## AuCrSeS [R3m], transition: Néel
r²SCAN fit to orders, Monte Carlo results
T_N (fit to magnetic configurations): 77 K